DFT results

Ca3Ag2Ge4 [C2/m], (010) surface, 8.7 Å film
functional: DFT-LDA
mean density of states in a window of roughly ±0.2 eV centred on E_F: 0.492 states/eV per atom

(110)-oriented PdPt₈ surface [#139], film thickness 17.6 Å
functional: hybrid DFT (HSE06)
mean density of states in a window of roughly ±0.2 eV centred on E_F: 1.219 states/eV per atom

(001)-oriented AuPd₂Zr₂ surface [#63], film thickness 9.7 Å
functional: r²SCAN+D3(BJ)-ATM+SOC
mean density of states in a window of roughly ±0.2 eV centred on E_F: 0.687 states/eV per atom

Cu₂NiTi, (010) slab, film thickness ~8 Å, plane indexed on the ordered lattice, Co replacing the outermost Cu atoms
functional: DFT (PBEsol)
mean density of states in a window of roughly ±0.2 eV centred on E_F: 0.834 states/eV per atom
spin polarisation of the electronic states near the Fermi level: -16.44 %
maximum local spin moment: 0.615 μ_B

CaMg3Cu3 [P63/m], (0001) surface, 6.3 Å film
functional: SG4
mean density of states in a window of roughly ±0.2 eV centred on E_F: 0.523 states/eV per atom

NpSb [Fm-3m], (001) surface, 12.2 Å film
functional: PBEsol+SOC
mean density of states in a window of roughly ±0.2 eV centred on E_F: 3.120 states/eV per atom
maximum local spin moment: 3.442 μ_B
maximum magnitude of the site-projected orbital moment: 4.054 μ_B

(010)-oriented Au₃Sb₂ surface [#55], film thickness 8.4 Å
functional: MVS
mean density of states in a window of roughly ±0.2 eV centred on E_F: 0.367 states/eV per atom

(112̄0)-oriented C40 VSi₂ surface [#180], film thickness 5.3 Å
functional: DFT (r2SCAN)
mean density of states in a window of roughly ±0.2 eV centred on E_F: 0.657 states/eV per atom

AlGd, (110) slab, around 8 angstroms thick, outermost aluminum swapped out for magnesium
functional: DFT (PBEsol)
mean density of states in a window of roughly ±0.2 eV centred on E_F: 1.207 states/eV per atom
spin polarisation of the electronic states near the Fermi level: 0.66 %
maximum local spin moment: 6.971 μ_B

SnNi, (112̄0) slab, thickness ≈ 14 Å
functional: hybrid DFT (HSE06)
mean density of states in a window of roughly ±0.2 eV centred on E_F: 0.408 states/eV per atom

(001)-oriented Pt₃Rh₂ surface [#139], film thickness 9.7 Å
functional: vdW-DF2
mean density of states in a window of roughly ±0.2 eV centred on E_F: 1.884 states/eV per atom

Cu4MnSe4 [I-42m], (001) surface, 5.6 Å film
functional: optPBE-vdW
mean density of states in a window of roughly ±0.2 eV centred on E_F: 0.592 states/eV per atom
spin polarisation of the electronic states near the Fermi level: 88.75 %
maximum local spin moment: 3.281 μ_B